[r2SCAN+rVV10] BaZn₃Sb₃ in P6₃/m, #176: interband ε2 (3 eV) = 15, interband ε2 (5 eV) = 7.4